Compound, Symmetry, System, expt., Method, Remark, Electron affinity (EA) [eV]
Sb2 Se1 Te2, P-1, "sheet, 2-layer-thick film", -, HSE06+D3, -, 4.4
InScO3 (indium scandium oxide), R3m, "(11-20) face, d_slab = 3.4 Å", -, DFT-HSE06, -, 3.1
Bi3InS6 (bismuth indium sulfide), P21/m, "(010) face, d_slab = 6.0 Å", -, DFT-r2SCAN, -, 4.3
RaCoO6At, P312, "(11-20) surface, 10.4 Å film", -, DFT (LDA), -, 5.2
Cr1 P1 S3 Te1, -, "Zn incorporated on the Cr sublattice in a sheet, 1 out of 6", -, DFT-r2SCAN, -, 5.7
K2CdSnS4, I-42m, "(100) surface, 15.4 Å film", -, DFT (LDA), -, 4.1
I7 Ta3 Te1, P63mc, "sheet, 2-layer-thick film", -, r²SCAN+D3(BJ), doubtful, 5.2
YInGaN3 (yttrium indium gallium nitride), -, "(100) film, film thickness ~11 Å, plane indexed on the ordered lattice, P replacing the outermost N atoms", -, AM05, -, 5.3
As1 Ba1 F1, Cmcm, "(001) face, d_slab = 6.5 Å", -, vdW-DF, -, 2.8
SnO (tin oxide), P212121, "(010) face, d_slab = 13.6 Å", "SnO (P4/nmm): electron affinity 3.8 eV (printed film about 4 nm thick, UPS)", EV93, -, 3.1
Na3AuO2 (sodium gold oxide), P42/mnm, "(100) face, d_slab = 4.8 Å", -, SOGGA, -, 1.5
Hf3ZrTiSe10, Cm, "sheet, 2 layers", -, DFT-r2SCAN, -, 5.3